First-principles data

crystal & symmetry & system & functional & result \\
\hline
NiAs-type CrS & P63/mmc & on the lattice of TiS & PBEsol & electronic density of states near the Fermi level (within about 0.2 eV) 0.935 states/eV per atom; average Fermi velocity 2.703 10⁵ m/s; degree of spin polarisation around E$_F$ 8.10 %; elastic modulus C$_{11}$ 47.11 GPa; elastic modulus C$_{12}$ -66.31 GPa; elastic modulus C$_{13}$ 37.20 GPa \\
tetragonal HgMoIr$_2$ & P4/mmm & - & GW (G₀W₀@PBEsol) & electronic density of states near the Fermi level (within about 0.2 eV) 0.524 states/eV per atom; average Fermi velocity 6.691 10⁵ m/s \\
Hf2ReS3Se3 & No. 8 & (001) biaxial strain, ε = -0.5% & r2SCAN+D3(BJ)-ATM & electronic density of states near the Fermi level (within about 0.2 eV) 0.173 states/eV per atom \\
B20 PtAl & - & uniaxial strain ε = -0.8% along [001] & HSE06 & electronic density of states near the Fermi level (within about 0.2 eV) 0.152 states/eV per atom; ΔE vs. the undeformed cell 0.617 meV/atom; uniaxial stress (+ tensile, − compressive) -1.831 GPa \\
LaPdSi2 & Cmcm & - & r2SCAN+SOC & electronic density of states near the Fermi level (within about 0.2 eV) 0.370 states/eV per atom \\
Y3CuSe6 & P-1 & - & PBEsol & electronic density of states near the Fermi level (within about 0.2 eV) 0.217 states/eV per atom \\
tetragonal CuNi$_2$In & I$\bar{4}$m2 & - & AM05 & electronic density of states near the Fermi level (within about 0.2 eV) 0.610 states/eV per atom; average Fermi velocity 4.690 10⁵ m/s \\
Fe4CoAl2 & R-3m & at 6 GPa & r2SCAN & electronic density of states near the Fermi level (within about 0.2 eV) 0.549 states/eV per atom; degree of spin polarisation around E$_F$ -30.80 %; largest local magnetic moment (spin contribution) 2.588 Bohr magnetons \\
orthorhombic MnCu$_5$ & Cmmm & - & r2SCAN & electronic density of states near the Fermi level (within about 0.2 eV) 0.351 states/eV per atom; degree of spin polarisation around E$_F$ -15.02 %; Voigt–Reuss–Hill shear modulus 53.63 GPa; VRH Young's modulus 143.2 GPa; largest local magnetic moment (spin contribution) 4.006 Bohr magnetons; ν$_{VRH}$ 0.335 \\
tetragonal NaZnBi & P4/nmm & - & r2SCAN & electronic density of states near the Fermi level (within about 0.2 eV) 0.108 states/eV per atom \\
CsNa2As & R3m & - & vdW-DF3-opt1 & electronic density of states near the Fermi level (within about 0.2 eV) 0.304 states/eV per atom; average Fermi velocity 1.252 10⁵ m/s \\
Zn7Ni & Fm-3m & - & PBEsol+SOC & electronic density of states near the Fermi level (within about 0.2 eV) 0.257 states/eV per atom \\
monoclinic La$_3$Ru$_2$Pb$_3$ & C2/m & - & HSE06 & electronic density of states near the Fermi level (within about 0.2 eV) 0.457 states/eV per atom; Voigt–Reuss–Hill shear modulus 32.34 GPa; VRH Young's modulus 83.67 GPa; ν$_{VRH}$ 0.293; longitudinal sound velocity v$_l$ (polycrystalline) 3.392 km/s; transverse acoustic velocity v$_T$ in polycrystalline form 1.834 km/s \\
rhombohedral Ga$_5$N$_2$PAs$_2$ & R3m & -2.4% (0001) biaxial strain & vdW-DF-cx & electronic density of states near the Fermi level (within about 0.2 eV) 0.055 states/eV per atom \\
rhombohedral Sc$_4$PtZnAlGa & R3m & - & vdW-DF2 & electronic density of states near the Fermi level (within about 0.2 eV) 0.597 states/eV per atom \\
cubic ReNiSn & F$\bar{4}$3m & with the lattice vectors of MnNiSn & MS-PBEl & electronic density of states near the Fermi level (within about 0.2 eV) 0.868 states/eV per atom; average Fermi velocity 3.010 10⁵ m/s; degree of spin polarisation around E$_F$ -33.01 %; largest local magnetic moment (spin contribution) 1.758 Bohr magnetons \\